Computed values

When a nanosheet of ordered GeSe<sub>0.25</sub>S<sub>0.25</sub>Te<sub>0.5</sub> is calculated with HSE12 (remark: doubtful), the EA is 3.33 eV.
When the Mg<sub>3</sub>Pr (110) surface (Fm-3m) (film 5.2 angstroms in thickness) is calculated with mBEEF (remark: doubtful: it includes the strain energy of another functional's geometry), the specific surface energy is 0.75 J m-2.
We ran r2SCAN+D3(BJ)-ATM on K<sub>2</sub>Na<sub>2</sub>HgAs<sub>2</sub> (R-3m) and found that its V/N is 32.6 Å^3/atom.
When Br substituting for I (site 2 of 3) in Ta3TeI7 (P63mc) (1 in 28) is calculated with PBE0, the computed largest energy gap near the Fermi level is 1.927 eV and the computed energy separation between the highest filled and lowest empty states is 1.927 eV.
When a (010) film of Hf3Pd2NiGaAl2 (about 12 Å thick ({10-10} on the underlying hexagonal axes)) is calculated with HSE12, the computed band gap E<sub>g</sub> is 0.00 eV.
We ran DFT (r2SCAN) on the (010) surface of Ca3Pt4Si2 (C2/m) (6.4 Å film) and found that its work function φ is 3.29 eV.
When Ti<sub>5</sub>Ni<sub>6</sub>Al (Immm) is calculated with DFT (r2SCAN), the V/N is 13.0 Å^3/atom.
We ran DFT (PBEsol) on substitutional Sb on the Sn site (next to 6 S) in Sn<sub>3</sub>PtS<sub>7</sub>Se (Cm) (substitution level 1/6) (remark: doubtful: the moment doesn't fit the electron count, so bands are partly filled on this k-mesh) and found that its computed largest energy gap near the Fermi level is 0.216 eV and its computed energy separation between the highest filled and lowest empty states is 0.000 eV.
When TiIrZn<sub>2</sub> (F-43m) is calculated with hybrid DFT (HSE06) (remark: doubtful: it includes the strain energy of another functional's geometry), the E<sub>form</sub> is -0.48 eV/atom.
We ran hybrid DFT (HSE06) on the L12 TaRh<sub>3</sub> (111) surface (film 11.1 angstroms in thickness) and found that its computed band gap E<sub>g</sub> is 0.00 eV.
When substitutional In on the Pb site (site 3 of 3) in Pb<sub>3</sub>CdS<sub>2</sub>Te<sub>2</sub> (Pm) (16.7% In doping) is calculated with DFT (r2SCAN), the a is 7.411 Å, the unit-cell edge length b is 4.396 Å, the cell parameter along the c axis is 7.598 Å, the average of the 6 shortest interatomic distances from the doping site is 3.084 Å and the volume change per atom is -0.530 %.
When the (10-10) surface of La3NiSn (P63/mmc) (12.8 Å film) is calculated with DFT (PBEsol), the DOS within ~0.2 eV of E<sub>F</sub> is 1.081 states/eV per atom.
When the V<sub>2</sub>NiCu (110) surface (P4/mmm) (film 7.0 angstroms in thickness) is calculated with DFT (r2SCAN), the work function φ is 4.25 eV.
We ran DFT (PBEsol) on substitutional Sn on the Al site in Ti<sub>2</sub>AgAl<sub>3</sub> (R-3m) (substitution level 1/12) and found that its substitution energy E<sub>sub</sub> is 0.65 eV.
When the TiIrZnGa (110) surface (F-43m) (film 10.8 angstroms in thickness) is calculated with DFT (r2SCAN), the work function φ is 4.51 eV.
When VSnS<sub>4</sub> (P2/c) is calculated with rVV10, the a is 5.709 Å, the unit-cell edge length b is 7.319 Å, the cell parameter along the c axis is 6.090 Å, the volumetric mass density is 3.888 g/cm³, the average nearest-neighbour interatomic distance is 2.416 Å and the angle β between the conventional lattice vectors a and c is 90.93 deg.
When TaMo<sub>3</sub>Se<sub>8</sub> (P-6m2) is calculated with GFN1-xTB (tight binding) (remark: doubtful: it relaxed to a cell whose proportions differ from the given one's by over 8%), the DOS within ~0.4 eV of E<sub>F</sub> is 0.360 states/eV per atom.
We ran hybrid DFT (HSE06) on neutral antisite Sn on the S sublattice (site 4 of 6) in Mo<sub>2</sub>SnS<sub>6</sub> (P3m1) (36-atom supercell) and found that its computed largest energy gap near the Fermi level is 0.332 eV and its computed energy separation between the highest filled and lowest empty states is 0.332 eV.
When Te substituting for Se (next to 1 Ag, 2 Sc and 1 Zr) in ScAgZrSe4 (Imma) (1 in 32) is calculated with r2SCAN-L, the computed largest energy gap near the Fermi level is 0.438 eV and the computed energy separation between the highest filled and lowest empty states is 0.438 eV.
When a thallium dopant on an indium site in InGaAl4Sb6 (Pm) (1/4 substitution) is calculated with r2SCAN+rVV10, the substitution energy E<sub>sub</sub> is 0.75 eV.
When substitutional Al on the Sn site (next to 3 Si and 1 Sn) in ordered Sn<sub>0.3125</sub>Ge<sub>0.4375</sub>Si<sub>0.25</sub> (P3m1) (substitution level 1/15) is calculated with DFT (r2SCAN), the a is 4.132 Å, the cell parameter along the c axis is 27.49 Å, the average of the 4 shortest interatomic distances from the doping site is 2.490 Å and the volume change per atom is -1.175 %.
We ran r2SCAN+rVV10 on neutral antisite Fe on the Cu sublattice in A-site-ordered perovskite SrFe<sub>4</sub>Cu<sub>3</sub>O<sub>12</sub> (40-atom supercell, elemental reference states) (remark: doubtful) and found that its E<sub>f</sub> is -1.67 eV.
We ran DFT (r2SCAN) on the (010) surface of Mg8Au3Sn2 (Cmmm) (13.7 Å film) and found that its specific surface energy is 0.85 J m-2.
We ran PBEsol+D3(BJ) on the CsTlTeSe<sub>2</sub> (010) surface (C2/m) (film 8.1 angstroms in thickness) and found that its valence band maximum below the vacuum level is 3.71 eV.